Computed values

According to WC, InGaAlP3 (space group P3m1) has a hole effective mass (harmonic mean over directions) of 0.245 m_0.

At the r²SCAN level, B-tantalum pentoxide (+1.2% biaxial strain in the (001) plane) shows a hole effective mass (harmonic mean over directions) of 4.799 m_0, an elastic strain energy of 2.843 meV/atom and a half-trace of the in-plane stress tensor (compression negative) of 3.408 GPa.

According to rev-vdW-DF2, Sc₂Ge₂Te₅ (space group P3̄m1, No. 164) has a hole effective mass (harmonic mean over directions) of 0.644 m_0.

At the PBE level, anatase titanium dioxide (+1.6% biaxial strain in the (100) plane, other dimensions held) shows a hole effective mass (harmonic mean over directions) of 1.523 m_0, an elastic strain energy of 6.473 meV/atom and a half-trace of the in-plane stress tensor (compression negative) of 5.750 GPa. Experimentally, unstrained TiO2 (anatase, I41/amd) has a hole mass of 0.8 m_e.

According to revTPSS, SnGeO4 (space group Pnc2) (-1.5% biaxial strain in the (001) plane) (remark: doubtful) has a hole effective mass (harmonic mean over directions) of 2.268 m_0.

According to PBEsol+D3(BJ), Mg2Hg2Se3Te (space group Cm) (remark: doubtful: the gap is so narrow that the bands may be inverted) has a hole effective mass (harmonic mean over directions) of 0.171 m_0.

At the LDA level, SiCO4 (space group Cmmm) (remark: doubtful) shows a hole effective mass (harmonic mean over directions) of 1.600 m_0.

At the rev-vdW-DF2 level, BrF3 (space group Cmc21) shows a hole effective mass (harmonic mean over directions) of 1.921 m_0.

According to PBE, TiMg₂SiO₆ (space group R3, No. 146) (-2% uniaxial strain along [1-100]) has a hole effective mass (harmonic mean over directions) of 1.666 m_0, an elastic strain energy of 3.640 meV/atom and a uniaxial normal stress (compression negative) of -5.795 GPa.

According to SCAN, GaIn₅P₆ (space group P3m1, No. 156) (+0.75% uniaxial strain along [0001]) has a hole effective mass (harmonic mean over directions) of 0.173 m_0.

At the PBE level, Ga2Al5As7 (space group C2) (-1.5% biaxial strain in the (100) plane) shows a hole effective mass (harmonic mean over directions) of 0.202 m_0.

At the SCAN level, ZrPbBi₂O₆ (space group Pmm2, No. 25) (remark: doubtful) shows a hole effective mass (harmonic mean over directions) of 1.170 m_0.

At the PBEsol+D3 level, Zn₄MgS₄Se (space group R3m, No. 160) shows a hole effective mass (harmonic mean over directions) of 0.424 m_0.

According to GFN1-xTB (tight binding), Mo₄Se₅S₃ (space group Cm, No. 8) (+0.5% uniaxial strain along [010]) has a hole effective mass (harmonic mean over directions) of 1.259 m_0, an elastic strain energy of 0.191 meV/atom and a uniaxial normal stress (compression negative) of 0.617 GPa.

At the rev-vdW-DF2 level, GaB₂N₃ (space group C2/m, No. 12) (remark: doubtful) shows a hole effective mass (harmonic mean over directions) of 0.812 m_0.

According to r²SCAN, hafnium silicate (space group F4̄3m, No. 216) (remark: doubtful) has a hole effective mass (harmonic mean over directions) of 1.957 m_0.

At the r²SCAN level, Cs2Tl2Br3Cl3 (space group Fmm2) (+1.6% uniaxial strain along [010]) (remark: doubtful) shows a hole effective mass (harmonic mean over directions) of 0.566 m_0.

According to WC, wurtzite beryllium sulfide has a hole effective mass (harmonic mean over directions) of 0.580 m_0.

At the PBE+D3(BJ) level, CuAlCl4 (space group P2/m) (+2.4% uniaxial strain along [100]) (remark: doubtful) shows a hole effective mass (harmonic mean over directions) of 4.913 m_0.

At the LDA level, Ge2In2O5 (space group P-3m1) (remark: doubtful: the gap is so narrow that the bands may be inverted) shows a hole effective mass (harmonic mean over directions) of 1.115 m_0.

According to PBEsol, NiNaCsF₆ (space group F4̄3m, No. 216) (remark: doubtful) has a hole effective mass (harmonic mean over directions) of 3.863 m_0.

At the r²SCAN level, Zr₂LaNaO₆ (space group Pmma, No. 51) (remark: doubtful) shows a hole effective mass (harmonic mean over directions) of 1.184 m_0.

At the r²SCAN level, TiZr₆GeO₁₆ (space group C2, No. 5) (-1.2% biaxial strain in the (001) plane) shows a hole effective mass (harmonic mean over directions) of 2.426 m_0, an elastic strain energy of 2.623 meV/atom and a half-trace of the in-plane stress tensor (compression negative) of -3.018 GPa.

At the r²SCAN level, TiHfPb₂O₆ (space group P4mm, No. 99) shows a hole effective mass (harmonic mean over directions) of 0.540 m_0.

At the mBJ level, SnZrBa₂O₆ (space group P4/mmm, No. 123) shows a hole effective mass (harmonic mean over directions) of 1.797 m_0.

At the PBE level, AlGaIn₂P₄ (space group P4̄m2, No. 115) shows a hole effective mass (harmonic mean over directions) of 0.199 m_0, a Hill-averaged shear modulus GH of 38.66 GPa, a Hill Young's modulus EH of 97.70 GPa, an elastic stiffness c11 of 128.2 GPa and an elastic stiffness c12 of 27.09 GPa.

At the PW91 level, PbCdSeTe (space group Pmm2, No. 25) shows a hole effective mass (harmonic mean over directions) of 0.561 m_0.

According to PBE, GeSi2O6 (space group C2) (+3% biaxial strain in the (001) plane) (remark: doubtful) has a hole effective mass (harmonic mean over directions) of 3.207 m_0.

According to PW91, LiAg3I4 (space group C2/m) has a hole effective mass (harmonic mean over directions) of 0.538 m_0.

According to optB88-vdW, AgLuF₄ (space group R3̄m, No. 166) (remark: doubtful) has a hole effective mass (harmonic mean over directions) of 4.275 m_0.

At the PBEsol level, AlScLu₂O₆ (space group I4/m, No. 87) (remark: doubtful) shows a hole effective mass (harmonic mean over directions) of 1.278 m_0.

According to r²SCAN, Ga3Al3As2Sb4 (space group Cm) (-0.8% biaxial strain in the (100) plane) has a hole effective mass (harmonic mean over directions) of 0.190 m_0, an elastic strain energy of 1.479 meV/atom and a half-trace of the in-plane stress tensor (compression negative) of -1.071 GPa.